Compound  System  Functional  Remark  Effective correlation energy U (charge 0) [eV]
interstitial C near the interface of SiO2 on the polar faces of 4H-SiC (model 3)  0.6 Å into the amorphous SiO2 from interface 2, the C face, (000-1), of 4H-SiC against SiO2, bonded to 1 C + 1 O at charge +2, bonded to 1 C + 1 H + 1 O + 1 Si at charge -2  TASK  one site in one model; includes a wider rearrangement of the stack; a charge may be bound only by the small cell; the same calculation in HSE06 missed its lab check  3.33